r²SCAN+rVV10 run on amorphous HfO2 with 6.7 OH per nm², carrying the product of Ru(tmm)(CO)3 → Ru(tmm)(CO)2* + CO, H2 adsorbed, 1.19 nm² cell (remark: one patch of a glass that a learned potential made) finished: nearest-neighbour distance from the molecule's H to surface Hf = 3.04 Å, net QTAIM (Bader) charge of the adsorbed species = 0.00 e